formula	space group	functional	permittivity at 633 nm (ε1)	permittivity at 633 nm (ε2)
tetragonal Sr2CaAg3Bi4	P-4m2	r2SCAN+rVV10	11	14